Computed values

| Compound | System | Functional | Remark | per-antisite change in the ideal work of separation (Rice–Wang), MoSi2 fracture surface, negative if embrittling [eV] | Change in work of separation normalized by interface area, antisite atom on the MoSi2 fracture surface [J m⁻²] |
|---|---|---|---|---|---|
| Mo-for-Si substitution at the CSL interface of tetragonal MoSi2(110) and TiN(111) (Ti-terminated) | Γ = 1/0.71 nm⁻² (antisite atoms), 4:9 surface-cell registry, azimuthal rotation 0.1°, TiN strained 0.9% and 0.6% | r2SCAN | this method missed its lab check; an idealized interface, with no sites tried inside the TiN; the conductor would break within itself first | -0.82 | -0.19 |